DFT results

compound  space group  case  method  remark  result
Ni7Ge3  #12  -  DFT-r2SCAN  -  r2SCAN-calculated λ × mean-squared phonon energy 83 meV²; Allen-Dynes logarithmic average frequency ω_ln calculated with the r2SCAN functional 12.8 meV
sulvanite-type Cu3TaS4  P-43m  (311) surface  DFT-r2SCAN  may be polar  E_surf 0.68 J/m^2
Tl3NbS4  I-43m  -  HSE06+D3  -  total magnetic moment per atom 0.00 μB per atom
Bi2In3K3(011) surface  #63  -  DFT-r2SCAN  -  work function 3.21 eV